Within TASK, hexagonal Pd₃Pt (112̄0) (P6̄m2) (d_slab = 6.8 Å) is found to have a work function of 4.31 eV.